{"compound": "ordered Sn0.25Si0.75", "space_group": "C2/m, monoclinic", "system": "Sn-site As, site fraction 1/8", "method": "GGA-PBE", "a-axis length [Å]": 15.11, "unit-cell parameter b [Å]": 3.975, "lattice parameter c [Å]": 7.048, "average distance from the dopant site to its 4 nearest neighbors [Å]": 2.545, "ΔV/V (per-atom volumes) [%]": -1.291}